DFT (r2SCAN) run on rhombohedral Al4C3 in R-3m, F substituting for C (6-fold site), 1 in 21 finished: unit-cell edge length a = 3.372 Å, c lattice constant = 24.84 Å, relative change in mean atomic volume = 1.753 %
SevenNet-l3i5 (machine-learned potential) run on Sc3PdO(110) slab in #63, t_film = 6.4 Å finished: surface formation energy = 0.79 J/m2
HSE12s run on WH (tungsten monohydride) in #164, Ta substituting for W (Ta_W), substitution level 1/18 finished: DOS within ~0.4 eV of E_F = 0.315 states/eV per atom
HSE12s run on Pd7Cu5(100) slab in #12, t_film = 3.6 Å finished: work function Φ = 4.65 eV
r2SCAN+rVV10 run on BaNi2SnSb in P4/nmm (remark: doubtful) finished: DOS within ~0.2 eV of E_F = 0.572 states/eV per atom
DFT (r2SCAN) run on RhSn4 in Ccce, (110) surface, 11.1 Å film finished: average nearest-neighbor distance = 2.681 Å, distance between the top and bottom atomic planes of the slab = 10.08 Å, shortest nearest-neighbor distance = 2.657 Å
hybrid DFT (HSE06) run on CuAgAl2S2Te2 in P1 finished: compression modulus = 58 GPa
hybrid DFT (HSE06) run on Ca2La3Sn3 in #193, neutral Ca vacancy defect (v_Ca), 32-atom supercell finished: DOS within ~0.4 eV of E_F = 0.341 states/eV per atom